{"compound": "InP3O9", "space_group": "Cc", "system": "holes", "method": "r²SCAN + spin-orbit coupling", "remark": "The holes are so heavy that they may hop rather than move in bands, which the calculation assumes", "Seebeck coefficient at 600 K and a carrier concentration of 1e+18 cm⁻³ [μV K⁻¹]": 800, "Seebeck coefficient at 600 K and a carrier concentration of 1e+19 cm⁻³ [μV K⁻¹]": 602, "Seebeck coefficient at 600 K and a carrier concentration of 1e+20 cm⁻³ [μV K⁻¹]": 404, "Seebeck coefficient at 600 K and a carrier concentration of 1e+21 cm⁻³ [μV K⁻¹]": 207}